| formula | space group | method | mass that the first step gives off as F2 [%] |
|---|---|---|---|
| Al3F17Sn2 | C2/m | r2SCAN meta-GGA | 5.9 |
| F8HfSn | Cmmm | r2SCAN meta-GGA | 4.2 |
| AlSnF7 | P3121 | r2SCAN meta-GGA | 6.8 |
| F6GePb | R-3 | r2SCAN meta-GGA | 19.3 |
| manganese tetrafluoride (MnF4) | Cmce | r²SCAN+U | 14.5 |